When aluminum dissolved at low concentration in Mn₂TiV in P4/mmm, no. 123 is calculated with r²SCAN (remark: it replaces V; with a chemical potential of -0.41 eV for the replaced atom), the solution energy referenced to the solute's elemental chemical potential is -0.84 eV.
When Rb vacancy in Rb2Zn2AsP in P-6m2 (in the growth that favours it most) is calculated with r²SCAN+rVV10 with HSE06 band edges, the energy of defect formation with the Fermi level at the gap centre is 0.57 eV.
When a (111)-oriented CsCl-type AlSc surface (terminated by a half layer of Al, with Sc beneath) is calculated with r²SCAN, the outward displacement of the outermost Al atoms relative to the slab centre is -0.23 Å.
We ran r²SCAN+rVV10 on a (0001)-oriented MnO₆Pd₂ surface in P-31m, no. 162 (terminated by 3 O, with MnPd₂ beneath, from the bulk band edges) and found that its IP is 7.9 eV.
When a (0001)-oriented SmSnZn surface in P6₃/mmc, no. 194 (terminated by a half layer of Sm, with Sn beneath) is calculated with r²SCAN, the outward displacement of the outermost Sm atoms relative to the slab centre is -0.44 Å.
We ran r²SCAN on the (010) surface of CoGa2Al in Cmcm (ending in Al over 2 Ga) and found that its μ_loc (topmost Co atoms) is 0.83 μB.
We ran r²SCAN+rVV10 on a (001)-oriented CsS₄SiTb surface in P2₁2₁2₁, no. 19 (Cs-terminated, with S beneath) and found that its outward displacement of the outermost Cs atoms relative to the slab centre is -0.18 Å.
When the (001) surface of CoNiSi4 in P4/mmm (ending in 2 Si over Co and, on the other side, ending in Ni over 2 Si) is calculated with r²SCAN, the average surface energy is 2.23 J/m² and the azimuthally averaged mean surface stress (tensile > 0) is 0.8 N/m.
We ran r²SCAN on a (103)-oriented Ni₂P₂Sr surface in I4/mmm, no. 139 (Ni-terminated, with P beneath) and found that its surface formation energy is 0.8 J/m².
When a (001)-oriented Ba₂Cr₂CsF₁₁ surface in I4/mmm, no. 139 (Cr-terminated, with 4 F beneath and, on the other side, CsF-terminated, with Cr beneath) is calculated with r²SCAN+U, the average surface energy is 0.47 J/m², the E_SS − E_V (filled surface states) is 0.58 eV, the E_CBM − E_SS (lowest unoccupied surface state) is 1.26 eV and the azimuthally averaged mean surface stress (tensile > 0) is -0.1 N/m.
We ran r²SCAN+rVV10 on a (100)-oriented AsGaSe₅Sr₂ surface in Cmc2₁, no. 36 (AsGaSe5Sr2-terminated, with AsGaSe5Sr2 beneath) and found that its surface formation energy is 0.7 J/m².
When As vacancy in SrCaMgSbAs in Cmc21 (in the growth that favours it most) is calculated with r²SCAN+rVV10 with HSE06 band edges, the defect formation energy ΔH_D,q (q = +3, E_F = E_V) is 1.08 eV, the defect formation energy ΔH_D,q (q = +2, E_F = E_V) is 0.35 eV, the defect formation energy ΔH_D,q (q = +1, E_F = E_V) is 0.55 eV, the defect formation energy ΔH_D,q (q = 0, E_F = E_V) is 1.75 eV, the defect formation energy ΔH_D,q (q = -1, E_F = E_V) is 3.38 eV and the defect formation energy ΔH_D,q (q = -2, E_F = E_V) is 5.32 eV.
When a Ba–Ba defect pair (Ba_Hf–Ba_Hf) in m-HfO₂ is calculated with r²SCAN (remark: Ba_Hf–Ba_Hf(-2) has rearranged away from the named sites), the metastable transition level ε(-/2-) measured from the VBM is 0.67 eV and the metastable transition level ε(2-/3-) measured from the VBM is 1.46 eV.
We ran r²SCAN+U+rVV10 on the (001) surface of MnSb2F12 in P-1 (ending in F over F, F and Sb) and found that its surface formation energy is 0.1 J/m².
When a (001)-oriented ClCrO₃Rb surface in P2₁/c, no. 14 (O-terminated, with RbCrCl beneath, from the bulk band edges) is calculated with r²SCAN, the CBM depth below vacuum is 4.6 eV.
When migration of the Ag interstitial in hexagonal BN (+1 charge state) is calculated with r²SCAN (remark: this method missed its lab check), the migration barrier in the (0 0 1) plane is 0.02 eV.
We ran HSE06 on a (0001)-oriented O₁₂WY₆ surface in R-3, no. 148 (terminated by 3 O, with 3 O and 3 Y beneath, from the bulk band edges) and found that its IP is 7.1 eV.
When the (010) surface of Eu2AuGe3 in Fmmm (ending in 2 Eu over AuGe3) is calculated with r²SCAN, the work function φ is 3.0 eV.
We ran r²SCAN+rVV10 with HSE06 band edges on an Al-on-Ca antisite (Al_Ca) in Al₂CaTe₄ in P4/nbm, no. 125 and found that its transition level ε(+/0) measured from the VBM is 0.79 eV, its transition level ε(+/0) measured down from the CBM is 1.19 eV, its transition level ε(0/-) measured from the VBM is 1.00 eV and its transition level ε(0/-) measured down from the CBM is 0.98 eV.
When a (001)-oriented Sc₅Si₂Te surface in I4/mcm, no. 140 (terminated by a half layer of Te, with 2 Sc beneath) is calculated with r²SCAN, the outward displacement of the outermost Te atoms relative to the slab centre is -0.14 Å.
When an As substitutional on Se (As_Se) in AuKSe in Cmcm, no. 63 is calculated with r²SCAN+rVV10 with HSE06 band edges, the emission FWHM at 300 K for hole capture in charge state -1 is 0.28 eV.
We ran r²SCAN+rVV10 on a random alloy of Cd0.364Zn0.636Se in P63mc and found that its average nearest-neighbor distance d(Cd–Se) is 2.62 Å and its average nearest-neighbor distance d(Zn–Se) is 2.46 Å.
We ran HSE06 on Ge migration by the interstitial mechanism in Al2O3 in R-3c (corundum, charge 0) and found that its migration barrier in the (0 0 1) plane is 1.92 eV.
When NbSe₆Ti₂ in C2/m, no. 12 is calculated with r²SCAN+rVV10, the exfoliation energy is 20.2 meV/Å^2, the E_exf is 72 meV atom⁻¹, the exfoliation energy for a more favorable stacking order is 22.8 meV/Å^2, the Fermi-level DOS of the isolated layer is 0.39 per eV per atom and the work function of the layer is 5.28 eV.
When a (001)-oriented BaMnO₇P₂ surface in P-1, no. 2 (BaO-terminated, with PO₂ beneath, from the bulk band edges) is calculated with r²SCAN+U, the CBM depth below vacuum is 0.8 eV.
We ran HSE06 on Zn on In's site next to a vacancy of In in bixbyite In2O3 in Ia-3 (remark: Zn_In–v_In(-4) may not be converged) and found that its pair binding energy (> 0 is attractive) for E_F at the CBM is -0.94 eV.
We ran HSE06 on Hf on In's site next to W on In's site in InGaZnO4 in P2/m (an ordered alloy) (remark: Hf_In–W_In(+4) may not be converged; W_In(+3) may not be converged) and found that its pair binding energy (> 0 is attractive) for E_F at the VBM is -0.53 eV and its pair binding energy (> 0 is attractive) for E_F at midgap is -0.53 eV.
When a (001)-oriented H₆MgO₁₆S₄ surface in P2₁/c, no. 14 (O-terminated, with H (out of HO₂), 2 O (out of HO₂), H (out of HO), O, a half layer of S, O (out of HO), O, H (out of HO₂), 2 O (out of HO₂) and Mg beneath) is calculated with r²SCAN+rVV10, the outward displacement of the outermost O atoms relative to the slab centre is 0.00 Å.
We ran r²SCAN on a Ge–O defect pair (Ge_Si–Oᵢ) in low quartz (O₂Si) and found that its pair binding energy (> 0 is attractive) for Ge_Si⁰ + Oᵢ⁰ → (Ge_Si-Oᵢ)⁰ is 0.07 eV.
We ran r²SCAN with HSE06 band edges on a Pr dopant on a Cu site in tetragonal CuBO$_{2}$ in I$\bar{4}$2d, tetragonal (at the chemical potential limit most favorable to the defect) (remark: further charges may be stable) and found that its energy of defect formation with the Fermi level at the gap centre is 5.10 eV.
We ran HSE06 on a random alloy of Y0.9Sc0.1VO4 in I41/a and found that its calculated E_g (with SOC) is 4.30 eV.
When the (001) surface of La2Al2Ge3 in C2/m (ending in Ge over Al) is calculated with r²SCAN, the tensile surface stress τ averaged over in-plane directions is 1.2 N/m.